Simulation summary

compound; functional; d_min (film–substrate) [Å]; interface dipole potential [eV]
Sr4P2O(001) (I4/mmm) covered by AuSn(10-11) (P6_3/mmc); r2SCAN+rVV10; 2.38; 1.97
Ca3SiO(100) (Pnma) covered by silver(110) (Fm-3m); r2SCAN+rVV10; 2.39; 2.22